IrLaC$_2$ (Cc) by r2SCAN meta-GGA => mean Bader atomic volume of lanthanum 19.6 Å^3, mean Bader atomic volume of iridium 20.1 Å^3, mean Bader atomic volume of carbon 10.6 Å^3